{"formula": "La4Mg7Ge6", "sg": "C2/m", "xc": "PBEsol", "magnetic moment per atom [μB per atom]": 0.00}
{"formula": "brookite (titanium dioxide)", "xc": "r2SCANh", "magnetic moment per atom [μB per atom]": 0.00}
{"formula": "La4Ag3Ga", "sg": "P4/mmm, tetragonal", "xc": "r²SCAN", "remark": "the magnetic order is undecided", "magnetic moment per atom [μB per atom]": 0.04}
{"formula": "Y20Si11Sb", "sg": "Amm2, orthorhombic", "xc": "r²SCAN", "magnetic moment per atom [μB per atom]": 0.00}
{"formula": "LiCu15Cd8Si8Se24S8", "sg": "P1", "xc": "r2SCANh", "magnetic moment per atom [μB per atom]": 0.00}
{"formula": "Zr27PTe26", "sg": "P-6m2, hexagonal", "xc": "r²SCAN", "magnetic moment per atom [μB per atom]": 0.00}
{"formula": "Th4AlGe", "sg": "I422, tetragonal", "xc": "r²SCAN", "magnetic moment per atom [μB per atom]": 0.00}
{"formula": "ErPdIn", "sg": "P-62m", "xc": "r²SCAN", "remark": "4f moments left out", "magnetic moment per atom [μB per atom]": 0.00}
{"formula": "YAgSi", "sg": "P-62m, hexagonal", "xc": "r²SCAN", "magnetic moment per atom [μB per atom]": 0.00}
{"formula": "alpha-boron oxide", "xc": "PBE0", "magnetic moment per atom [μB per atom]": 0.00}
{"formula": "In2GeS", "sg": "I-42d, tetragonal", "xc": "r²SCAN", "magnetic moment per atom [μB per atom]": 0.00}
{"formula": "Tb2Er3Si4", "sg": "P21/c, monoclinic", "xc": "r²SCAN", "remark": "4f moments left out; the magnetic order is undecided", "magnetic moment per atom [μB per atom]": 0.09}
{"formula": "ordered In1.9375Ga0.0625O3", "sg": "R3, rhombohedral", "xc": "r2SCANh", "magnetic moment per atom [μB per atom]": 0.00}
{"formula": "CuAu4Ga", "sg": "Cmmm", "xc": "r²SCAN", "magnetic moment per atom [μB per atom]": 0.00}
{"formula": "Ba2ZrSe2S2", "sg": "I4/mmm, tetragonal", "xc": "r2SCAN+rVV10", "magnetic moment per atom [μB per atom]": 0.00}
{"formula": "Li4NCl", "sg": "R-3m, rhombohedral", "xc": "r²SCAN", "magnetic moment per atom [μB per atom]": 0.00}
{"formula": "Cu2Sb", "sg": "P4/nmm", "xc": "r²SCAN", "magnetic moment per atom [μB per atom]": 0.00}
{"formula": "CsTl5Bi2", "sg": "Immm", "xc": "r²SCAN", "magnetic moment per atom [μB per atom]": 0.00}
{"formula": "Hf3V2Ge3", "sg": "P63/mcm, hexagonal", "xc": "r²SCAN", "magnetic moment per atom [μB per atom]": 0.00}
{"formula": "Pd4Cu5Al", "sg": "R-3m", "xc": "r2SCAN+rVV10", "magnetic moment per atom [μB per atom]": 0.00}
{"formula": "Ti2CSb", "sg": "P63/mmc", "xc": "PBEsol", "magnetic moment per atom [μB per atom]": 0.00}
{"formula": "Fe13Co2", "sg": "C2/m, monoclinic", "xc": "r²SCAN", "magnetic moment per atom [μB per atom]": 2.53}
{"formula": "ScSeI", "sg": "Pmmn, orthorhombic", "xc": "rev-vdW-DF2", "magnetic moment per atom [μB per atom]": 0.00}
{"formula": "Ba2O(SO4)", "sg": "P21/c, monoclinic", "xc": "r²SCAN", "magnetic moment per atom [μB per atom]": 0.00}
{"formula": "InAl2Sb3", "sg": "Cc, monoclinic", "xc": "r²SCAN", "magnetic moment per atom [μB per atom]": 0.00}
{"formula": "carbon dioxide", "sg": "P42/mnm, tetragonal", "xc": "rev-vdW-DF2", "magnetic moment per atom [μB per atom]": 0.00}
{"formula": "Co7Ni3", "sg": "Amm2", "xc": "r²SCAN", "magnetic moment per atom [μB per atom]": 1.51}
{"formula": "Cr2Si2O7", "sg": "C2/m, monoclinic", "xc": "r²SCAN", "magnetic moment per atom [μB per atom]": 0.00}
{"formula": "Ba2CaO3", "sg": "P-3m1, trigonal", "xc": "r²SCAN", "magnetic moment per atom [μB per atom]": 0.00}
{"formula": "Magnéli phase V6O11", "xc": "HSE06", "magnetic moment per atom [μB per atom]": 0.47}
{"formula": "ErIrP", "sg": "I41md, tetragonal", "xc": "r²SCAN", "remark": "4f moments left out", "magnetic moment per atom [μB per atom]": 0.00}
{"formula": "CdAlSbS", "sg": "Cc, monoclinic", "xc": "r2SCAN+rVV10", "magnetic moment per atom [μB per atom]": 0.00}